Calculated properties

Formula & Symmetry & Theory & Bulk elastic modulus [GPa] \\
\hline
Mn$_{5}$Fe & P$\bar{6}$m2, hexagonal & HSE06 hybrid DFT & 332 \\
HfPd$_{2}$Ag & P4/mmm, tetragonal & PET-OMat-S (machine-learned potential) & 140 \\
Ba2Sn3O8 & C2/m & GGA-PBEsol & 103 \\
Ca2NH & Fd-3m & r2SCAN meta-GGA & 59 \\
Ru$_{4}$Ir$_{5}$ & I4/mmm, tetragonal & PET-OMAD-S (machine-learned potential) & 350 \\
Hf$_{6}$CoPd$_{2}$ & Amm2, orthorhombic & PET-OMat-S (machine-learned potential) & 124 \\
Au$_{3}$ZnSn$_{3}$ & R$\bar{3}$, rhombohedral & GGA-PBEsol & 62 \\
ScAl2Te4 & Imma & PET-MAD-S 1.6 (machine-learned potential) & 48 \\
Zr$_{2}$VCo$_{3}$ & R$\bar{3}$m, rhombohedral & HSE12s & 183 \\
Fe2Co3Ir7 & Cmmm & r2SCAN meta-GGA & 267 \\
Ti$_{3}$Nb$_{2}$MoSi$_{2}$ & C2, monoclinic & PET-MAD-S 1.6 (machine-learned potential) & 147 \\
Ca8Rh & Fm-3m & GGA-PBEsol & 20 \\
YAgSSe & R$\bar{3}$m, rhombohedral & PET-MAD-S 1.6 (machine-learned potential) & 67 \\
Ba$_{2}$SrIn & P4/mmm, tetragonal & HSE06 hybrid DFT & 14 \\
Cs$_{2}$K$_{4}$IBr$_{5}$ & Cmmm, orthorhombic & HSE06 hybrid DFT & 12 \\
SrCoNiP2 & I-4m2 & GGA-PBEsol & 87 \\